amorphous InZnO_x (In/Zn = 1/1), O atom (bonded to 3 In and 1 Zn; 2.83 Å from the defect) at an O vacancy holding one H (charge +1; as H on metal; the missing O was bonded to 4 In; nearest metals In at 2.1 Å, In at 2.1 Å, In at 2.4 Å, In at 2.5 Å and In at 3.6 Å); r2SCAN (remark: such values missed their lab check; a learned potential made the glass); ¹⁷O quadrupole coupling C_Q (eQV_zz/h) 1.90 MHz; electric field gradient asymmetry parameter 0.68
zinc-blende gallium antimonide (No. 216), substitutional F on the Sb site (F_Sb); DD-RSH-CAM; closest fluorine–gallium distance, charge state 0 1.99 Å; off-center distance of the F dopant, charge state 0 1.24 Å; closest fluorine–gallium distance, charge state -2 1.90 Å; off-center distance of the F dopant, charge state -2 1.24 Å
the gas-phase dissociative ionization e⁻ + IrBr2 → IrBr + Br⁺ + 2 e⁻; ωB97M-V//ωB97X-D3(BJ) (remark: not checked against measurements; includes a large, rough spin-orbit shift); thermodynamic energy threshold E_thr at 0 K 14.98 eV
hydroxylated α-Al2O3(0001), with 15.3 bridging OH per nm², surface O atom (bonded to 2 Al, and to Si of the adsorbate; accepting an H bond from O; 0.1 Å above the adsorbate-free surface's top heavy atom) beside the adsorbed product of the step O-H* + Si2H6 → O-SiH3* + SiH4, coverage 0.73 per nm²; r2SCAN on r2SCAN+rVV10 geometries (remark: the product may have lower forms); Bader atomic charge q(O) in the electronic ground state -1.64 e; final-state Bader charge of O, including the core-hole charge -0.94 e
one Cl atom replacing one O atom in amorphous In-Ga-Zn oxide (In:Ga:Zn atomic ratio 2:1:2), at an O site originally bonded to Ga at 1.94 Å, Zn at 1.98 Å, Zn at 1.99 Å, In at 2.22 Å; HISS (remark: a learned potential made the glass; not checked against measurements; one site in one model); O vacancy filling energy relative to ½Cl2 (q = 0 empty, q = +1 filled, EF at the CBM, negative if exothermic) -2.28 eV; O vacancy filling energy relative to ½Cl2 (q = +2 empty, q = +1 filled, EF at the CBM, negative if exothermic) -3.00 eV
CH3C(C)CH3* → CH3C(C)CH2* + H* on Ru(0001); RPBE//rev-vdW-DF2; ETS − EIS, with the adsorbed reactant as initial state 0.87 eV
OH-covered monoclinic HfO2(-111) (2.3 terminal OH nm⁻², 2.3 bridging OH nm⁻²), band of the symmetric C-H stretch of CH3 bonded to Si (3 modes per cell) at the reacting site after the step O-H* + SiMe3Cl → O-SiMe3* + HCl, 1.3 nm² cell; PBEsol (remark: such values missed their lab check in r2SCAN+rVV10; the product may have lower forms); harmonic freq. (intensity-weighted avg.) 2932 cm⁻¹
periclase (magnesium oxide), vacancy–H defect pair (V_Mg–H_i), charge +1, spin 1, about Cs symmetry, nucleus: O with 6 Mg at 2.08 to 2.14 Å, 5.11 Å from the atom with the most spin, mean of 2 alike; DD-PBE0 on HSE06 geometries (remark: HSE06, which gave the structure, may spread the hole too far); isotropic ¹⁷O hyperfine constant A_iso -1.27 MHz; A_dip(¹⁷O) (A∥ = A_iso + 2A_dip) -2.45 MHz; ¹⁷O nuclear quadrupole coupling e²Qq/h -0.74 MHz; local spin population from Voronoi analysis 0.026 electrons
2×1 reconstruction of the Si0.5Ge0.5 (100) surface terminated with one hydrogen per dimerized atom, reaction Ge-H* + SiH3Me → Ge-SiH2Me* + H2 (SiH3Me = methylsilane), 1.22 nm² cell, gas at 10 Pa; transition-state theory on r2SCAN+rVV10 (remark: this method missed its lab check on sticking probabilities; one random arrangement of the alloy); log₁₀ of the net reaction rate per surface site (s⁻¹) at 150 °C, side reactions ignored -19.6; log₁₀ of the net reaction rate per surface site (s⁻¹) at 250 °C, side reactions ignored -15.5; log₁₀ of the net reaction rate per surface site (s⁻¹) at 350 °C, side reactions ignored -12.7; log₁₀ of the net reaction rate per surface site (s⁻¹) at 450 °C, side reactions ignored -10.7
dissociation of SiI3OCH(CH2N(CH3)2)(CH3)* into SiI2OCH(CH2N(CH3)2)(CH3)* and I* on Ni/Si-terminated NiSi(111); rev-vdW-DF2 (remark: this method missed its lab check; it probably has a faster way to split); ETS − EIS, with the adsorbed reactant as initial state 0.26 eV; transition-state energy referenced to the vapour-phase reactant -1.54 eV
the reaction MoO2Cl2* → MoO2Cl* + Cl* on Si-terminated Mo3Si(110); harmonic transition-state theory on RPBE//rev-vdW-DF2 (remark: it probably has a faster way to split); 200 °C forward rate constant, log10(k/s⁻¹) 12.9; 300 °C forward rate constant, log10(k/s⁻¹) 12.9; 400 °C forward rate constant, log10(k/s⁻¹) 12.9; base-10 logarithm of the per-site reverse rate constant in s⁻¹ at 300 °C and unit coverages 7.0; log10 of the reactive sticking probability at 300 °C 0.0
SiO2(0001) (α-quartz, 9.7 geminal SiOH/nm²), ordered monolayer of the aminosilane C16H37NSi (O-H* + R-SiMe2(NMe2) → O-SiMe2R* + HNMe2, R = dodecyl), 2.44 molecules per nm², 2 per cell; r2SCAN+rVV10 on rev-vdW-DF2 geometries (remark: this kind of calculation missed its lab check; such changes were mostly too negative); work function shift ΔΦ on coating (vacuum-level step, excluding band bending) -0.97 eV
PH3 on clean C54-TiSi2(001), coverage 0.64 per nm², reacted: split into PH2 (on Si and Ti) and H (on Si and Ti), 1 P-H bond opened; r2SCAN+rVV10 (remark: not checked against measurements; the thin slab distorts; the surface is metastable, as it has a lower form; other products may be lower); reactive chemisorption energy, gas-phase reference (negative = exothermic) -1.46 eV
the reaction AlH2F* → AlH2* + F* on Mo(110); optB88-vdW//rev-vdW-DF2 (remark: the same calculation in rev-vdW-DF2 missed its lab check); ETS − EIS, with the adsorbed reactant as initial state 0.99 eV; transition-state energy referenced to the vapour-phase reactant -1.92 eV
gaseous ZrI2, name: zirconium diiodide; binary-encounter-Bethe (BEB) theory on Hartree-Fock orbitals with an ωB97M-V threshold (remark: not checked against measurements; Hartree-Fock's electronic state may differ from DFT's); Maxwell-averaged electron ionisation rate coefficient ⟨σv⟩ at Te = 2 eV 1.2e-15 m³/s; Maxwell-averaged electron ionisation rate coefficient ⟨σv⟩ at Te = 3 eV 7.3e-15 m³/s; Maxwell-averaged electron ionisation rate coefficient ⟨σv⟩ at Te = 5 eV 3.7e-14 m³/s; Maxwell-averaged electron ionisation rate coefficient ⟨σv⟩ at Te = 10 eV 1.5e-13 m³/s
Ca and Ti co-doped wurtzite AlN (8.33% and 8.33% of cation sites, respectively), (0001) film at -2% biaxial strain, one quasi-random Al40Ca4Ti4N48 cell; r2SCAN+rVV10 (remark: not checked against measurements); longitudinal bulk acoustic wave velocity along the c axis, open circuit 10.34 km/s
rutile-type TiO2, (100) film clamped to the lattice of RuO2, space group Pnn2, the ideal rutile cell's axes; r2SCAN+rVV10 (remark: not checked against measurements; the cell is polar, so this may be a frozen ferroelectric's response; undoped rutile TiO2 comes out much too soft); ionic contribution to the polarization based on formal charges 32.4 μC/cm²
hydrogenated amorphous carbon (a-C:H) with 36% H (modelled as C96H54), one triplet O2 molecule, at one cell's bottleneck, in a ring of 21 C atoms, centred 1.44 Å from the nearest atom of the undisturbed glass, closest contact O to H 1.94 Å; rev-vdW-DF2 on r2SCAN+rVV10 geometries (remark: not checked against measurements; the glass is a bond-switching model; the search can miss sites where the gas takes an electron or reacts; another electronic state may be lower); Ea for diffusion (highest transition state on the easiest route through the glass vs. the most stable site) 1.40 eV
F⁻-assisted aqueous reaction Si(NHSiH3)2F-NHSiH3 + H2O (Si–N cleavage, silicon nitride cluster model), 3 further explicit waters, etchant at 1 mol/L, associative path; LC-ωPBE-D3(BJ)/SMD//B3LYP-D4 (remark: this method missed its lab check); free energy of the pre-reaction complex with respect to the isolated reactants at 25 °C 28.6 kJ/mol; Gibbs free energy of the first transition state (Si-O bond formation and H transfer) relative to the separated reactants at 25 °C 69.8 kJ/mol; relative free energy ΔG of the adduct IM1 at 25 °C (separated reactants taken as zero) 42.0 kJ/mol; ΔG‡ of TS2 (2 H transfers) measured from the separated reactants at 25 °C 54.7 kJ/mol; ΔG of the second intermediate vs. separated reactants (adduct, 25 °C) 22.8 kJ/mol; ΔG(separated reactants → product complex) at 25 °C -5.2 kJ/mol
4H-silicon carbide, Ta interstitial (Ta_i), net spin 0 μB at charge +1 and 1 μB at charge 0; r2SCAN + one-dimensional multiphonon theory with HSE06 coupling (remark: a lower electronic state was found; from an extrapolated curve; other routes probably dominate; such values missed their lab check badly, and real capture can be far faster); direct multiphonon-emission cross section for conduction-band electron capture at 300 K, q = +1 1.2e-14 cm²
substitutional N on an O site with added H near the amorphous Al2O3/amorphous InGaZn4O7 interface, 6.4 Å into the amorphous InGaZn4O7 from interface 1; HSE06 (remark: one site in one model); spin-only total magnetic moment of the supercell, charge state 0 0.00 μ_B
gaseous CuCp(C2Me2)⁻, doublet, anion of: (2-butyne)(cyclopentadienyl)copper; ωB97X-D3(BJ) (remark: the ion is at best metastable); zero-point energy 4.525 eV
hydrogenated amorphous silicon carbide (SiC:H) with 42% H (modelled as Si40C44H60), reaction Si-CH3 + HCl → Si-Cl + CH4 of one molecule with one Si-CH3 bond, at one 1.89 Å bond picked as typical, with the attacked Si bonded to 4 C, and the leaving C to 3 H and 1 Si at angles of 111°, 111° and 112° to the bond; r2SCAN+rVV10 (remark: the glass is a bond-switching model); zero-point shift in the energy of the molecular precursor state at the bond (free gas and empty glass as reference) 0.07 eV; ZPE(TS) − ZPE(free gas) − ZPE(empty glass) 0.04 eV; change in zero-point energy on reaction, from the free gas and the empty glass to the reacted glass and the free by-product 0.08 eV
the gas-phase dissociation NC4H8⁺ (rearranged) → C4H7N⁺ (SMILES C1=NCCC1) + H, parent molecule: the neutral radical of the pyrrolidino ligand; ωB97M-V//ωB97X-D3(BJ) (remark: not checked against measurements); dissociation energy (T = 0 K) 5.21 eV
amorphous InGaO_x (In/Ga = 1/2), In atom (neighbours O at 2.09, 2.17, 2.17, 2.19 and 2.26 Å; nearest metal Ga at 3.04 Å; 2.43 Å from the defect) at an O vacancy (charge +1; the missing O was bonded to 2 In and 1 Ga; nearest metals Ga at 1.9 Å, In at 2.1 Å, In at 2.4 Å, Ga at 3.0 Å and Ga at 3.4 Å); HSE06 on r2SCAN geometries (remark: a learned potential made the glass; this form is never the stable one in HSE06); s contribution to the local spin moment in the PAW sphere 0.002 electrons; on-site p spin magnetisation within the PAW radius 0.000 electrons; d spin density integrated over the atom's PAW sphere 0.000 electrons
an isolated pair of neutral Fe and Pd atoms, lowest electronic state found, relative to the separate atoms; scalar-relativistic MP2 (remark: not checked against measurements; far from CCSD(T), as second order isn't enough); energy relative to the separated atoms at R = 1.4 Å 15.75 eV
cubic zirconium nitride (ZrN) (No. 225); RPBE on rescaled r2SCAN geometries (remark: not checked against measurements); ballistic conductance per cross-sectional area of the bulk crystal for [111] transport at 300 K 1.15 ×10¹⁵ S/m²
wurtzite Al0.67Sc0.33N with Zn on 2.08% of the cation sites and Ti on 2.08% of the cation sites, stress-free, one quasi-random Al30Sc16TiZnN48 cell; r2SCAN+rVV10 (remark: not checked against measurements); a lattice parameter 3.271 Å; lattice parameter c 4.989 Å
gas-phase reaction MoO2(NH2)2 → MoO2(NH2) + NH2; ωB97M-V//PBE0-D3(BJ) (remark: not checked against measurements); bond dissociation enthalpy (BDE) at 298 K 365.3 kJ/mol; free energy change ΔG for the reaction at 298 K, 1 bar 315 kJ/mol; free energy change ΔG for the reaction at 500 K, 1 bar 281 kJ/mol; free energy change ΔG for the reaction at 700 K, 1 bar 249 kJ/mol
TaN (Fm-3m), randomly placed H atoms on N sites, 2.9 per 100 lattice sites, or 6% of the N sites; PBEsol (remark: the perfect host distorts too); N(EF) 0.31 states/(eV atom)
amorphous InGaZnO4 (cooled at 270 K/ps), O vacancy (charge +1; the missing O was bonded to 1 Ga and 2 Zn; nearest metals Ga at 1.6 Å, Zn at 2.0 Å, Zn at 2.4 Å, Ga at 2.7 Å and Ga at 2.7 Å); LAK on r2SCAN geometries (remark: not checked against measurements; a learned potential made the glass; this form is never the stable one in HSE06); RMS field spread σB of the whole In, Ga and H EPR hyperfine pattern about its center of gravity 81.9 mT; standard deviation of the full EPR spectrum due to In, Ga and H hyperfine splittings excluding the largest-contributing nucleus 9.3 mT; normalized participation ratio of the spin density (~170-atom cell) 0.038
tetragonal titanium trialuminide (TiAl3) (No. 139), substitutional Cu on the Ti site (Cu_Ti); optB86b-vdW on r2SCAN geometries (remark: not checked against measurements); solution energy of Cu relative to bulk Cu and bulk Ti 1.97 eV